amorphous Al2O3 with 7.2 OH per nm², carrying the product of O-H* + CoCp2 → O-Co(C5H5)* + CpH, reaction Co(C5H5)* + H2 → CoH(C5H5)* + H* (with that H on an atom that held the fragment), 1.11 nm² cell by r2SCAN+rVV10 (remark: not checked against measurements; its electronic state is in doubt; one patch of a glass that a learned potential made; the precursor's own reaction is doubtful; the product is barely a minimum; the reference surface isn't in its lowest form; the slab has a lower form) → energy change of reaction from isolated reactants to adsorbed products 0.17 eV
bare Cu(111), reaction [C2H3O2]* + CoCp(CO)2 → [C2H3O2]Co(C5H5)(CO)* + CO (CoCp(CO)2 = dicarbonyl(cyclopentadienyl)cobalt) at a full inhibitor layer of acetic acid (bound by AcOH → C2H3O2* + ½ H2; 6.7 per nm²), less one molecule per cell,, 1.48 nm² cell by rev-vdW-DF2//r2SCAN+rVV10 (remark: not checked against measurements) → energy change of reaction from isolated reactants to adsorbed products 1.18 eV, reaction energy from the separated reactants to the separated products 1.20 eV
a-HfO2 with 6.7 OH groups per nm² after chemisorption of Ru(PhEt)(Et-chd) at a surface O-H site to form O-Ru(PhEt)(Et-chd·H)*, reaction Ru(PhEt)(Et-chd·H)* + H2 → RuH(PhEt)* + Et-chd·H2, 1.19 nm² cell by HSE06-D3(BJ)//r2SCAN+rVV10 (remark: not checked against measurements; one patch of a glass that a learned potential made; the precursor's own reaction is doubtful) → energy change of reaction from isolated reactants to adsorbed products 0.43 eV, reaction energy from the separated reactants to the separated products 0.69 eV, desorption energy of the gaseous by-product 0.25 eV
W (110), bare, reaction AlMe3 → C3H8Al* + H* (by C-H scission; AlMe3 = trimethylaluminium) at a full inhibitor layer of butanethiol (bound by BuSH → C4H9S* + ½ H2; 6.1 per nm²), less one molecule per cell,, 1.48 nm² cell by r2SCAN+rVV10 (remark: not checked against measurements; other bonds change too; the inhibitors move aside, over an unknown barrier; the reference layer relaxed to a lower form) → energy change of reaction from isolated reactants to adsorbed products -1.67 eV
bare Ru(0001), reaction Si(OH)(OtBu)3 → C12H27O4Si* + H* (by O-H scission; Si(OH)(OtBu)3 = tris(tert-butoxy)(hydroxy)silane) at a full inhibitor layer of aniline (bound by aniline → C6H6N* + ½ H2; 1.9 per nm²), less one molecule per cell,, 1.57 nm² cell by optB88-vdW//r2SCAN+rVV10 (remark: not checked against measurements; other bonds change too) → energy change of reaction from isolated reactants to adsorbed products -2.11 eV
bare TiN(100) surface, reaction MoCl5 → MoCl4* + Cl* at a full inhibitor layer of benzoic acid (bound by PhCOOH → C7H5O2* + ½ H2; 5.6 per nm²), less one molecule per cell,, 1.78 nm² cell by r2SCAN+rVV10 (remark: not checked against measurements) → energy change of reaction from isolated reactants to adsorbed products -1.99 eV
dried amorphous SiO2, with strained, exposed Si and 1.4 free OH per nm², reaction Ru(EtCp)2 → RuC14H17* + H* (Ru(EtCp)2 = bis(ethylcyclopentadienyl)ruthenium) at a full inhibitor layer of butanethiol (bound by BuSH → C4H9S* + H*; 0.7 per nm²), 1.45 nm² cell by rev-vdW-DF2//r2SCAN+rVV10 (remark: not checked against measurements; one patch of a glass that a learned potential made; the slab has a lower form) → energy change of reaction from isolated reactants to adsorbed products 0.14 eV
Mo (110), bare, reaction MoF6 → MoF4* + F* + F* at a full inhibitor layer of bis(dimethylamino)dimethylsilane (bound by SiMe2(NMe2)2 → SiC6H17N2* + ½ H2; 2.0 per nm²), less one molecule per cell,, 1.54 nm² cell by rev-vdW-DF2//r2SCAN+rVV10 (remark: not checked against measurements) → energy change of reaction from isolated reactants to adsorbed products -5.25 eV
β-phase Si3N4 (0001) facet with areal densities [Cl] = 6.0 nm⁻² and [NH] = 6.0 nm⁻², reaction N-H* + HfCl4 → N-HfCl3* + HCl, 1.50 nm² cell by rev-vdW-DF2//r2SCAN+rVV10 (remark: not checked against measurements) → energy change of reaction from isolated reactants to adsorbed products 1.78 eV, reaction energy from the separated reactants to the separated products 1.93 eV, desorption energy of the gaseous by-product 0.15 eV
Si(100)-(2×1), with one H on each dimer atom, carrying the product of Si-H* + Ru(cymene)(chd) → Si-Ru(cymene)(chd·H)*, reaction Ru(cymene)(chd·H)* + H2 → Ru(chd·H)(H2)* + cymene (with further changes of bonds), 1.18 nm² cell by rev-vdW-DF2//r2SCAN+rVV10 (remark: not checked against measurements; other bonds change too; the precursor's own reaction is doubtful) → reaction energy from the separated reactants to the separated products 0.18 eV
OH-terminated a-MoO3 (4.1 OH/nm²) as a model for molybdenum native oxide, reaction [C4H9O3P]H* + MoCl5 → [C4H9O3P]MoCl4* + HCl at a full inhibitor layer of butylphosphonic acid (bound by BuPO3H2 + OH* → PC4H10O3* + H2O; 3.4 per nm²), less one molecule per cell,, 1.46 nm² cell by optB88-vdW//r2SCAN+rVV10 (remark: not checked against measurements; a chelated product may be lower; one patch of a glass that a learned potential made; the reference layer relaxed to a lower form) → reaction energy from the separated reactants to the separated products 0.16 eV